Crystal  Space group  System  Functional  Result
ZrPtS4  P2/m  -  GW (G0W0 from PBE)  calculated band gap 1.2 eV
W3MoO12  P4/mmm  +3.38% shear strain between [100] and [001]  r²SCAN  mean distance to the nearest neighbour 1.901 Å; shortest distance from W to its first shell of neighbours 1.902 Å; longest distance from W to its first shell of neighbours 1.907 Å
C14 YOs2  P63/mmc  -  PET-OMAD-S (machine-learned potential)  volume 18 Å³/atom
Sn3Si5  Cm  -1.2% [100] uniaxial strain  DFT-LDA  calculated band gap 0.0 eV
InGa4Al3N8  Cm  +1% [001] uniaxial strain  r²SCAN  calculated smallest direct gap 2.101 eV
CdPb3O4  -  2D sheet, +2.4% in-plane biaxial strain  rev-vdW-DF2  mean distance to the nearest neighbour 2.326 Å; height between the outermost atoms 6.250 Å; shortest distance from O to its first shell of neighbours 2.220 Å; longest distance from O to its first shell of neighbours 2.391 Å
Ta4C  Pm-3m  -  LAK  calculated band gap 0.0 eV
Al2AsSb  P3m1  -1% [0001] uniaxial strain  GGA-PBE  lattice constant a 4.224 Å; lattice constant c 6.881 Å; density 3.915 g/cm³; mean distance to the nearest neighbour 2.536 Å; shortest distance from Al to its first shell of neighbours 2.484 Å; longest distance from Al to its first shell of neighbours 2.677 Å